Task: estimate the TASK result for C_Si near the SiO$_2$/4H-SiC heterointerface, model 3 with both polar faces (interface 1, 4H-SiC (0001) (Si face)/amorphous SiO$_2$, d = 1.7 Å into the SiO$_2$, site bonded to 4 O atoms) (remark: one site in one model; one charge is only metastable; the same calculation in HSE06 missed its lab check).
Answer: transition level above valence band of 4H-SiC (0/-1) 3.53 eV